First-principles data

Task: estimate the DFT (LDA) result for orthorhombic NbW2 (Fmmm).
Answer: D(E) averaged from about 0.2 eV below to about 0.2 eV above EF 0.445 states/eV per atom and average vF 8.374 10⁵ m/s